Calculated properties

With PBE, we obtain for tetragonal perovskite potassium niobium oxide (+0.8% uniaxial strain along [100]) a strain energy per atom of 0.716 meV atom⁻¹ and a uniaxial tensile stress (negative in compression) of 2.160 GPa.
Calculations on AlAgSSe (space group R3m, #160) (-3% biaxial strain in the (0001) plane) with PBE yield a strain energy per atom of 10.73 meV atom⁻¹ and a direction-averaged in-plane stress σ_ip (positive for tension) of -2.238 GPa.
Calculations on Li₄Mg₂SiSn (space group Cmm2, #35) (+2% uniaxial strain along [001]) with MACE-MPA-0 (machine-learned potential) yield a strain energy per atom of 0.522 meV atom⁻¹ and a uniaxial tensile stress (negative in compression) of 0.438 GPa.
With GFN1-xTB (tight binding), we obtain for Ti₆CN₅ (space group C2/m, #12) (+3% biaxial strain in the (001) plane, other dimensions held) a strain energy per atom of 29.41 meV atom⁻¹ and a direction-averaged in-plane stress σ_ip (positive for tension) of 14.21 GPa.
Calculations on MnCd₃ intermetallic (space group P4/mmm, #123) (+2.25% shear strain between [100] and [001]) with MACE-MPA-0 (machine-learned potential) (remark: doubtful: it relaxed to a cell whose proportions differ from the given one's by over 8%) yield a strain energy per atom of 0.875 meV atom⁻¹ and a τ of 0.623 GPa.
Calculations on SnSi₅Ge₆ (space group C2, #5) (-2% biaxial strain in the (010) plane) with PBEsol yield a strain energy per atom of 7.929 meV atom⁻¹ and a direction-averaged in-plane stress σ_ip (positive for tension) of -2.923 GPa.
Calculations on Pb₂ZrTiO₆ (lead zirconate titanate 50/50) (space group P4mm, #99) (-3.6% biaxial strain in the (110) plane, other dimensions held) with PET-MAD-S 1.6+D3(BJ) (machine-learned potential) yield a strain energy per atom of 33.97 meV atom⁻¹ and a direction-averaged in-plane stress σ_ip (positive for tension) of -12.70 GPa.
Calculations on gallium iron oxide (GaFeO₃) (space group R32, #155) (-2.4% biaxial strain in the (11-20) plane) with CHGNet 0.3.0 (machine-learned potential) (remark: not the ground state) yield a strain energy per atom of 8.103 meV atom⁻¹ and a direction-averaged in-plane stress σ_ip (positive for tension) of -5.558 GPa.